DFT results

W2MoSi6 in C222, (100) in-plane biaxial strain of +2.4%; PET-OMat-S (machine-learned potential); energy relative to the unstrained cell 21.01 meV/atom; mean in-plane stress, positive in tension 9.784 GPa
ordered In0.5Ga0.25Al0.25Sb in Pmm2, uniaxial [010] strain of +1.5%; r2SCAN; energy relative to the unstrained cell 1.571 meV/atom; uniaxial stress, positive in tension 1.042 GPa
KScO2 in R-3m, -1.6% biaxial strain in the (0001) plane; PBE; energy relative to the unstrained cell 6.438 meV/atom; mean in-plane stress, positive in tension -4.431 GPa
MgSnN2 in R3m, ε = +3% along [0001], all other strain components zero; PBE; energy relative to the unstrained cell 8.215 meV/atom; uniaxial stress, positive in tension 6.043 GPa